Calculated properties

reaction 1/2 [RhCl(PF3)2]2(g) + 1/10 Si2H6(g) → Rh(s) + 2 PF3(g) + 1/5 SiCl2(g) + 3/5 HCl(g) by RPBE//rev-vdW-DF2 (remark: this method missed its lab check, putting depositions too far uphill) → electronic energy change of the reaction, ΔE 0.88 eV, Gibbs free energy of reaction at 200 °C and 1 bar partial pressure of each gas -0.93 eV, Gibbs free energy of reaction at 300 °C and 1 bar partial pressure of each gas -1.27 eV, Gibbs free energy of reaction at 400 °C and 1 bar partial pressure of each gas -1.61 eV
bare W(110), HfCl4 adsorbed on a full inhibitor layer of dichlorodimethylsilane (bound by SiMe2Cl2 → SiC2H6* + 2 Cl*; 2.0 per nm²), less one molecule per cell,, 1.48 nm² cell by optB88-vdW//r2SCAN+rVV10 (remark: not checked against measurements; the inhibitors move aside, over an unknown barrier) → molecular ΔE_ads (negative for binding) -2.69 eV
amorphous In-Zn oxide (In:Zn = 1:3), O atom (bonded to 4 Zn; 1.93 Å from the defect) at interstitial H (charge +1; as a hydroxyl; nearest metals Zn at 2.5 Å, Zn at 2.5 Å, Zn at 2.6 Å, Zn at 2.6 Å and Zn at 2.6 Å) by HSE06 on r2SCAN geometries (remark: such values missed their lab check; a learned potential made the glass; includes a lasting rearrangement of the glass) → ¹⁷O quadrupole coupling C_Q (eQV_zz/h) 2.93 MHz
O vacancy near the amorphous HfO2/amorphous InGaZn4O7 interface, a-InGaZn4O7 side, 5.1 Å from interface 2, local coordination 2 Ga + 2 Zn, Fermi level at the valence band maximum of a-InGaZn4O7, O2 molecule reference by r2SCAN (remark: one site in one model; the defect moves or rebonds away from this site; not checked against measurements) → defect formation energy in charge state +1 3.57 eV
release of one mole of RhF5 gas from 1/4 mol of crystalline Rh4F20, molecular crystal in the P21/c structure, primitive cell of 2 formula units by PBE0-D4//rev-vdW-DF2 (remark: the same calculation in rev-vdW-DF2 missed its lab check on differences between like compounds; a free molecule has an imaginary mode; a free molecule's electronic state is unsure) → sublimation energy excluding zero-point and thermal contributions 159.5 kJ/mol, molar sublimation enthalpy Δ_subH_m(298 K) 153.4 kJ/mol
isolated neutral Ne–Rb diatomic system, lowest-lying electronic state obtained by scalar-relativistic r2SCAN → energy separation of the two lowest-lying electronic configurations found at an internuclear distance of 0.25 Å 0.97 eV, energy separation of the two lowest-lying electronic configurations found at an internuclear distance of 0.3 Å 0.46 eV, energy separation of the two lowest-lying electronic configurations found at an internuclear distance of 0.35 Å 0.63 eV, energy separation of the two lowest-lying electronic configurations found at an internuclear distance of 0.7 Å 0.20 eV, energy separation of the two lowest-lying electronic configurations found at an internuclear distance of 0.8 Å 0.45 eV, energy separation of the two lowest-lying electronic configurations found at an internuclear distance of 0.9 Å 0.64 eV
zinc-blende SiGe [F-43m], H_i–O_i, an ordered alloy, charge +1, C1 symmetry, local vibrational mode: the 5th highest of 5 found about its light atoms, in a phonon gap by r2SCAN (remark: further local modes may be missing) → fraction of the mode's kinetic energy localized on the defect's O atom 0.34, squared amplitude of the normalized mass-weighted eigenvector on a Si atom 1.72 Å from the defect O 0.25, normalised kinetic energy distribution (KED) weight of the Ge atom contributing more to the mode out of 2 nearby 0.13, normalised kinetic energy distribution (KED) weight of the Ge atom contributing less to the mode out of 2 nearby 0.08, fraction of the mode's kinetic energy localized on the defect's H atom 0.02, angle of the mode eigenvector to a ⟨110⟩ axis at the defect's oxygen atom 20 °
reaction Ru(dmpd)2* + O* → Ru(CH3C(CH2)CHC(CH2)CH2)(dmpd)* + OH* on Ru(10-15), dmpd: 2,4-dimethylpentadienyl by optB88-vdW//rev-vdW-DF2 (remark: the same calculation in rev-vdW-DF2 missed its lab check; a much lower path may exist) → reaction barrier referenced to the separately adsorbed reactants 2.17 eV
the gas-phase reaction Ta((CH3)3CN)(N(CH3)2)3 → Ta((CH3)3CN)(CH3NCH2)(N(CH3)2) + HN(CH3)2 by ωB97M-V//PBE0-D3(BJ) (remark: this method missed its lab check on main-group barriers; the saddle lies below the separated products) → enthalpy barrier at 298 K for one step 162.5 kJ/mol
pyridine adsorbed on hydroxylated monoclinic HfO2(001), with 7.6 bridging OH per nm², molecular adsorption, coverage 0.95 nm⁻² by rev-vdW-DF2//r2SCAN+rVV10 (remark: not checked against measurements) → adsorption energy, defined as E(adsorbate/surface) − E(surface) − E(free adsorbate) -0.94 eV
CH3NH* on Si-terminated C54-TiSi2(111) by rev-vdW-DF2 → net Bader charge of the adsorbate -0.73 e, adsorbate-induced work function change, one adsorbate per 1.36 nm² -0.43 eV, wavenumber of the stiffest harmonic adsorbate mode 3371 cm-1
pristine (0001) facet of α-phase Al2O3, surface Al atom (bonded to 3 O, and to Cl of the adsorbate; 0.5 Å above the adsorbate-free surface's top heavy atom) beside the adsorbed product of the step HfCl4 → HfCl3* + Cl*, coverage 0.73 × 10¹⁴ cm⁻² by r2SCAN ΔSCF on r2SCAN+rVV10 geometries (remark: its lab check passed, but had no case like this; the product may have lower forms) → XPS chemical shift of Al 2p3/2 from the substrate component -0.89 eV, ΔBE_initial(Al 2p3/2) vs. substrate peak -1.19 eV, Al 2p3/2 core-level shift from the substrate line (final-state part only) 0.30 eV